First-principles data

## uncovered (111) face of rhodium, surface Rh atom (bonded to 9 Rh, and to Cl and Hf of the adsorbate; 0.1 Å above the adsorbate-free surface's top heavy atom; one of 2 alike) beside intact adsorbed HfCl4, at a coverage of 1.01/nm²
r²SCAN on r²SCAN+rVV10 geometries results
Bader charge of Rh (ground state): -0.02 e
Bader charge of Rh (with the core hole, counting its charge): -0.12 e
range of the initial-state Rh 3d5/2 shifts over the like atoms (highest less lowest): 0.06 eV

## one Rh interstitial in FSG (SiOF) with 7% F, q = 0 e, averaged over the simulation cells
r²SCAN results
remark: the glass is a bond-switching model
Bader charge of Rh (at the start of migration): 0.03 e
net spin moment (at the start of migration): 1 μB
distance from Rh to its nearest atom (at the start of migration): 1.99 Å
strain energy of the glass (at the start of migration): 4.11 eV

## an extra Rh atom in amorphous TiN, relaxed from the largest voids, mean over sites
r²SCAN results
remark: a learned potential made the glass
Bader charge of Rh (at rest): -0.51 e
Bader volume of Rh (at rest): 17.6 Å³
magnetic moment of Rh (at rest): 0.0 μB
distance from Rh to its nearest atom (at rest): 2.03 Å

## interstitially incorporated Rh in amorphous SiO2, in the +1 charge state, mean over the most stable site of each cell
r²SCAN results
remark: a learned potential made the glass
Bader charge of Rh: 0.74 e
net spin moment: 2 μB

## one Rh atom on suspended single-layer 1T-PtS2 with a closest-spaced pair of V_S, one per face, relaxed adsorption geometry
r²SCAN+rVV10 results
Bader charge of Rh: 0.25 e
Hirshfeld moment of Rh: 0.90 μB
net spin moment: 1 μB
shortest Rh-Pt distance: 2.49 Å

## Ag (Fm-3m), Rh on Ag's site at the intrinsic stacking fault on (111)
r²SCAN results
Bader charge of Rh (on the site nearest the fault plane): -0.24 e
distance from Rh to its nearest atom (on the site nearest the fault plane): 2.869 Å
Bader charge of Rh (far from the fault): -0.24 e
distance from Rh to its nearest atom (far from the fault): 2.864 Å
relaxation volume (far from the fault): -4.6 Å³

## one Rh atom on free-standing graphene with a single C vacancy, at 4% biaxial tension, where it lands
r²SCAN+rVV10 results
Bader charge of Rh: 0.48 e
Hirshfeld moment of Rh: 0.28 μB
net spin moment: 1 μB
shortest Rh-C distance: 1.89 Å

## interstitially incorporated Rh in amorphous Al2O3, q = 0 e, averaged over the simulation cells
r²SCAN results
remark: a learned potential made the glass
Bader charge of Rh (at the start of migration): -0.12 e
net spin moment (at the start of migration): 1 μB
distance from Rh to its nearest atom (at the start of migration): 2.15 Å
strain energy of the glass (at the start of migration): 0.83 eV

## Ni-site Rh in amorphous Ni60Nb40, mean value over the sites sampled
r²SCAN results
remark: a learned potential made the glass
Bader charge of Rh: -1.04 e
Bader volume of Rh: 17.4 Å³
magnetic moment of Rh: 0.0 μB
distance from Rh to its nearest atom: 2.43 Å

## single Rh atom on unsupported 1H-phase MoSe2 monolayer with one substitutional O at an upper-face Se site, adatom binding site reached from the lower side
r²SCAN+rVV10 results
Bader charge of Rh: 0.09 e
Hirshfeld moment of Rh: 0.63 μB
net spin moment: 1 μB
shortest Rh-Se distance: 2.35 Å
shortest Rh-Mo distance: 2.79 Å

## one Rh atom on a free-standing trigonal-prismatic (1H) TaS2 monolayer lacking one S atom in the upper face and the S atom directly beneath it, relaxed adsorption geometry
rev-vdW-DF2 results
Bader charge of Rh: -0.78 e
Hirshfeld moment of Rh: 0.00 μB
net spin moment: 0 μB
shortest Rh-Ta distance: 2.44 Å

## single Rh atom on unsupported 1H-phase MoTe2 monolayer with one substitutional O at an upper-face Te site, adatom binding site reached from the lower side
r²SCAN+rVV10 results
Bader charge of Rh: -0.26 e
Hirshfeld moment of Rh: 0.46 μB
net spin moment: 1 μB
shortest Rh-Te distance: 2.47 Å
shortest Rh-Mo distance: 2.90 Å

## isolated rhodium atom on a free-standing hexagonal BN monolayer with a single nitrogen vacancy, adatom binding site reached from the lower side
r²SCAN+rVV10 results
Bader charge of Rh: -0.76 e
Hirshfeld moment of Rh: 0.00 μB
net spin moment: 0 μB
shortest Rh-B distance: 1.95 Å

## Ru (#194), rhodium on the ruthenium sublattice at the γus configuration for (10-10) slip by 1/3[-12-10]
r²SCAN results
Bader charge of Rh (on the site nearest the fault plane): -0.22 e
distance from Rh to its nearest atom (on the site nearest the fault plane): 2.577 Å
Bader charge of Rh (far from the fault): -0.23 e
distance from Rh to its nearest atom (far from the fault): 2.651 Å
relaxation volume (far from the fault): 0.2 Å³